Computed values

We ran r2SCAN-D4//ωB97X-D3(BJ) on the gas-phase dissociative electron attachment e⁻ + YCl2(OMe) → YCl2⁻ + OCH3 (remark: not checked against measurements) and found that its thermochemical threshold energy at 0 K is 3.67 eV.
We ran RPBE//r2SCAN+rVV10 on the reaction Mg(NH3)2* + 2 F* → Mg vacancy + MgF2(NH3)2(g) at a top Mg atom (originally bonded to 5 F) on (110)-oriented MgF<sub>2</sub> surface (1.58 nm² slab cell) (remark: not checked against measurements; a state may be metastable) and found that its desorption energy of the etch product is 3.26 eV.
We ran r2SCAN with half a core hole on the mean spectrum of 8 random O atoms in amorphous InGaZnO4 (defect-free, quenched sample 6, 1 eV broadening, energy scale calibrated to ZnO's measured peak) (remark: not checked against measurements; a learned potential made the glass) and found that its peak cross-section of the O K-edge absorption (1st of 2 peaks) is 1.04 Mb and its peak cross-section of the O K-edge absorption (2nd of 2 peaks) is 1.04 Mb.
We ran r2SCAN molecular dynamics on one impact of a neutral 25 eV Ar atom on clean Cu(111) (normal incidence, impact parameters 1.39 and 1.43 Å to two top-layer Cu atoms, slab at 0 K, depth measured from the topmost host atom, positive inward) (remark: one trajectory, not a mean) and found that its gain in potential energy (at 235.1 fs) is 10.28 eV.